Simulation summary

Q: What does r2SCAN meta-GGA give for Na-doped ZnTe (F-43m, 6.25% of Zn sites substituted, 1.1×10²¹ cm⁻³) (ordered neutral dopants, r2SCAN+rVV10 lattice parameters of the pristine host, spin-orbit coupling neglected) (remark: not checked against measurements)?
A: The E_V − E_F (undoped host with the same number of holes in jellium) is 0.250 eV.